First-principles data

## Si-I, Sc in an interstitial position (Sc_i), charge +1, spin 1, about C3v symmetry, nucleus: Si with 4 Si at 2.32 to 2.49 Å and 1 Sc at 2.51 Å, 2.51 Å from the atom with the most spin, mean of 3 alike
HSE06 results
remark: the ground state is unsure; the isotropic part lacks core polarization
²⁹Si HFC A_xx (principal value of smallest magnitude): -23.6 MHz
intermediate-magnitude principal value of the ²⁹Si hyperfine tensor: -24.1 MHz
largest-magnitude principal value of the ²⁹Si hyperfine tensor: -29.5 MHz

## 4H-SiC, F-vacancy pair (F_C–V_Si), 4H polytype, charge 0, spin 1/2, on the hexagonal site of C and the quasi-cubic site of Si, about C1 symmetry, nucleus: Si with 4 C at 1.83 to 1.90 Å, 1.83 Å from the atom with the most spin, the 2nd highest in isotropic coupling's size of 3 such
HSE06 results
remark: the isotropic part lacks core polarization
²⁹Si HFC A_xx (principal value of smallest magnitude): 28.5 MHz
intermediate-magnitude principal value of the ²⁹Si hyperfine tensor: 28.9 MHz
largest-magnitude principal value of the ²⁹Si hyperfine tensor: 30.2 MHz

## beta-Si3N4 in #176, S substituting for N (S_N), charge -2, spin 1/2, on the N site with 3 Si at a mean 1.74 Å, about C1 symmetry, nucleus: Si with 4 N at 1.71 to 1.75 Å, 3.04 Å from the atom with the most spin
HSE06 results
remark: this charge is never the stable one; the isotropic part lacks core polarization
²⁹Si HFC A_xx (principal value of smallest magnitude): -59.3 MHz
intermediate-magnitude principal value of the ²⁹Si hyperfine tensor: -59.5 MHz
largest-magnitude principal value of the ²⁹Si hyperfine tensor: -69.2 MHz

## α-quartz SiO2 in #154, Zn substituting for Si (Zn_Si), charge -1, spin 1/2, about C2 symmetry, nucleus: Si with 4 O at 1.58 to 1.63 Å, 1.58 Å from the atom with the most spin, mean of 2 alike
HSE06 results
remark: the isotropic part lacks core polarization
²⁹Si HFC A_xx (principal value of smallest magnitude): 9.57 MHz
intermediate-magnitude principal value of the ²⁹Si hyperfine tensor: 11.6 MHz
largest-magnitude principal value of the ²⁹Si hyperfine tensor: 11.8 MHz

## sinoite (Si2N2O), N vacancy (V_N), charge +2, spin 1/2, about C1 symmetry, nucleus: Si with 1 O at 1.67 Å and 3 N at 1.71 to 1.72 Å, 5.17 Å from the atom with the most spin
HSE06 results
remark: this charge is never the stable one; the isotropic part lacks core polarization
²⁹Si HFC A_xx (principal value of smallest magnitude): -8.60 MHz
intermediate-magnitude principal value of the ²⁹Si hyperfine tensor: -8.62 MHz
largest-magnitude principal value of the ²⁹Si hyperfine tensor: -12.3 MHz